Calculated properties

We ran r2SCAN+D3(BJ) on Cd1 Hg2 Mg2 S4 Se1 (Imm2, #44) (remark: doubtful: it includes the strain energy of another functional's geometry) and found that its alloy formation enthalpy from the Imm2 parent compounds Cd3Mg2S4Se and Hg3Mg2S4Se is 5.528 meV/atom.